Simulation summary

## BaCu2O2 (space group No. 141)
HSE06 results
calculated band gap E_g: 2.58 eV

## Hf3TiCN3 (space group No. 221)
PBEsol+DMFT results
largest persistent d-electron local moment in the paramagnet: 0.222 μB
max. d-shell μ_inst: 1.472 μB
quasiparticle mass enhancement 1/Z: 1.185